r²SCAN run on Hf2ZrTiN4 (space group R-3m) finished: density of states within about 0.2 eV of the Fermi level = 0.333 states/eV per atom
r²SCAN run on Ba3MgGe2 (space group Ibam) (remark: doubtful: the gap is so narrow that the bands may be inverted) finished: hole mass (harmonic mean over directions) = 0.416 m_e
HSE run on K2AgCoH6 (11-20) surface (space group P-3m1), thickness t = 8.4 Å finished: calculated band gap = 3.00 eV
rVV10 run on kawazulite (Bi2Te2Se), Sc_Bi, 1 out of 14 finished: substitution energy = -2.61 eV
r²SCAN run on MnAl12 (space group Im-3), Ru_Mn, 1 out of 4 finished: substitution energy = -1.57 eV
r²SCAN+D3(BJ)-ATM+SOC run on Ru3B (110) surface (space group Cmcm), thickness t = 10.6 Å finished: work function = 4.44 eV
DFT-LDA run on orthorhombic TiNiSi, V_Si⁰, 24-site supercell, all Δμ = 0 relative to the elemental phases (remark: doubtful: it includes the strain energy of another functional's geometry) finished: defect formation energy = 4.25 eV
r²SCAN run on Ti3TaNb2Ru6 (10-10) surface (space group P-3m1), thickness t = 3.8 Å finished: work function = 4.00 eV